{"formula": "PtSnTe4", "sg": "No. 12", "xc": "MS2", "remark": "doubtful: it includes the strain energy of another functional's geometry", "formation enthalpy [eV per atom]": -0.29}